Simulation summary

According to r²SCAN+rVV10, the V(Ge)^{0} defect in GeTe3 (space group Pmm2) (germanium-rich environment) has a defect formation energy of 0.0 eV.
According to DFT (r2SCAN), a neutral Ni vacancy in NiRu3Sb8 (space group P2/m) (Ni-rich) has a defect formation energy of 1.7 eV.
At the DFT (r2SCAN) level, a neutral Ni vacancy in Ti2Ni3Pd3 (space group P63/mmc) (Ni-rich) shows a defect formation energy of 1.9 eV.
At the DFT (r2SCAN) level, a neutral O vacancy in PbSi17O36 (space group I-4) (O-rich) shows a defect formation energy of 2.3 eV.
According to DFT (r2SCAN), a neutral Te vacancy in Cu2ZnSiTe2Se2 (space group C2) (Te-rich) has a defect formation energy of 2.3 eV.
According to DFT (r2SCAN), the V(Mg)^{0} defect in Mg2Si2AsP3 (space group C2) (magnesium-rich environment) has a defect formation energy of 4.1 eV.
According to DFT (r2SCAN), the V(O)^{0} defect in PbSm2ZrO7 (space group Ama2) (oxygen-rich environment) has a defect formation energy of 2.3 eV.
According to DFT (r2SCAN), the V(N)^{0} defect in Sr12GeAs3N4 (space group Pm) (nitrogen-rich environment) has a defect formation energy of 0.4 eV.
According to DFT (r2SCAN), the V(In)^{0} defect in InHf4Sn2N3 (space group R-3m) (indium-rich environment) has a defect formation energy of 1.2 eV.
According to DFT (r2SCAN), a neutral Ge vacancy in Ti4Ge2N3 (space group P63/mmc) (Ge-rich) has a defect formation energy of 0.1 eV.
At the DFT (r2SCAN) level, a neutral B vacancy in Nd6Y6B5I49 (space group C2) (B-rich) shows a defect formation energy of 0.6 eV.
At the DFT (r2SCAN) level, the V(Zn)^{0} defect in Lu3Ag2Zn2 (space group I4/mmm) (zinc-rich environment) shows a defect formation energy of 1.8 eV.
At the DFT (r2SCAN) level, the V(O)^{0} defect in SrLa7Cr4Ru4O24 (space group Pm) (oxygen-rich environment) shows a defect formation energy of 4.0 eV.
At the DFT (r2SCAN) level, a neutral N vacancy in CaHf2N3 (space group Fddd) (N-rich) shows a defect formation energy of 4.5 eV.
According to DFT (r2SCAN), the V(Ba)^{0} defect in BaCH4 (space group Pnma) (barium-rich environment) has a defect formation energy of 3.0 eV.
According to DFT (r2SCAN), the V(B)^{0} defect in α-B6O (boron-rich environment) has a defect formation energy of 5.1 eV.
According to r²SCAN+rVV10, the V(Ba)^{0} defect in Ba3Sr3Bi2N2 (space group P63/mmc) (barium-rich environment) has a defect formation energy of 3.0 eV.
At the DFT (r2SCAN) level, a neutral O vacancy in B-Ta2O5 (space group C2/c) (O-rich) shows a defect formation energy of 6.6 eV.
At the DFT (r2SCAN) level, a neutral O vacancy in VWO4 (space group Pbcn) (O-rich) shows a defect formation energy of 5.9 eV.
According to r²SCAN+rVV10, the V(In)^{0} defect in NaInSe2 (space group R-3m) (indium-rich environment) has a defect formation energy of 5.0 eV.
At the r²SCAN+rVV10 level, the V(Te)^{0} defect in BaYCuTe3 (space group Cmcm) (tellurium-rich environment) shows a defect formation energy of 3.4 eV.
According to DFT (r2SCAN), the V(Fe)^{0} defect in MnFeNi4Rh2 (space group P4/mmm) (iron-rich environment) has a defect formation energy of 2.5 eV.
According to DFT (r2SCAN), the V(N)^{0} defect in TaMoN2 (space group P-6m2) (nitrogen-rich environment) has a defect formation energy of -0.1 eV.
At the DFT (r2SCAN) level, the V(Mg)^{0} defect in Mg2FeIr5B2 (space group P4/mbm) (magnesium-rich environment) shows a defect formation energy of 3.2 eV.
According to DFT (r2SCAN), the V(O)^{0} defect in Ag5Ga6O12 (space group I-4) (oxygen-rich environment) has a defect formation energy of 1.9 eV.
According to DFT (r2SCAN), the V(Se)^{0} defect in TlNdSe2 (space group R-3m) (selenium-rich environment) has a defect formation energy of 4.3 eV.
According to DFT (r2SCAN), the V(O)^{0} defect in PbBe2Si2O7 (space group Pmn21) (oxygen-rich environment) has a defect formation energy of 5.9 eV.
At the r²SCAN+rVV10 level, the V(Nb)^{0} defect in KYNb6Cl18 (space group R3) (niobium-rich environment) shows a defect formation energy of 4.4 eV.
At the DFT (r2SCAN) level, the V(C)^{0} defect in Hf2TiNb4C5 (space group P-1) (carbon-rich environment) shows a defect formation energy of 2.2 eV.
At the r²SCAN+rVV10 level, the V(Ag)^{0} defect in AgIn3Se5 (space group Cm) (silver-rich environment) shows a defect formation energy of 0.0 eV.
According to DFT (r2SCAN), the V(Se)^{0} defect in Ca2CuAlAs2Se (space group P2/m) (selenium-rich environment) has a defect formation energy of 5.0 eV.
According to DFT (r2SCAN), the V(Ni)^{0} defect in Ni11Ge3Si3 (space group Pmn21) (nickel-rich environment) has a defect formation energy of 0.7 eV.